Simulation summary

Sc11Pd4Al9 in Cmmm / r²SCAN / reflectance (450 nm) 54 % / reflectance (550 nm) 57 % / reflectance (633 nm) 57 % / reflectance (650 nm) 57 %
monoclinic UAcK2S4 in P2/m / r²SCAN+rVV10 / magnetic moment 0.38 μB/atom
tetragonal PtY2SrO5 in P4/mbm / r²SCAN / electron mass (in the ab plane) 2.5 m_e / electron mass (along c) 2.6 m_e
triclinic C15H14O2S in P-1 / r²SCAN+rVV10 / volume 9.3 Å³/atom
tetragonal BeZn3S4 in I-42m / r²SCAN / electron effective mass 0.25 m_e
monoclinic Pb2CN2Cl2 in C2/m / r²SCAN shifted to the HSE06 gap + SOC / refractive index at long wavelengths 2.26 / electronic permittivity 5.13 / refractive index at 589 nm 2.40 / birefringence at long wavelengths 0.450 / birefringence at 589 nm 0.540 / Abbe number 12
monoclinic DyTb2Tl3Se6 in C2/m / r²SCAN+rVV10 / electron effective mass 0.71 m_e
TiNbMnRu in P4mm / r²SCAN / states at the Fermi level 0.25 per eV per atom